PBEsol gives a sheet of WMoS3Se (remark: doubtful) an electron affinity (EA) of 3.7 eV.